DFT results

| formula | space group | case | theory | remark | (+1/0) CTL above the VBM [eV] | (+1/0) CTL below the CBM [eV] |
|---|---|---|---|---|---|---|
| GaAl3P4 | P-43m | B on P's site, an ordered alloy | r2SCAN with HSE06 band edges | may be too deep; a charge may not be stable | 0.08 | 2.23 |